Simulation summary

CrO<sub>3</sub>Sr<sub>2</sub> in Immm by DFT (PBEsol) (remark: doubtful) -> cell volume per atom 14.4 A^3/atom
Al<sub>6</sub>As<sub>5</sub>GaP<sub>2</sub> in R3m by DFT-LDA -> calculated largest eigenvalue gap in the neighborhood of the Fermi level 1.332 eV, calculated occupied-unoccupied gap 1.332 eV
Ag<sub>2</sub>CoF<sub>7</sub>Sc in Imma by DFT (r2SCAN) (remark: not the ground state; doubtful: the run may have ended in a false, metastable or unconverged electronic or spin state) -> calculated largest eigenvalue gap in the neighborhood of the Fermi level 0.753 eV, calculated occupied-unoccupied gap 0.015 eV
Cl<sub>6</sub>Cs<sub>2</sub>FeLi, film, in (110) orientation,, about 14 Å thick, with Br for the outermost Cl by hybrid DFT (HSE06) -> net magnetic moment μ 0.50 μ_B/atom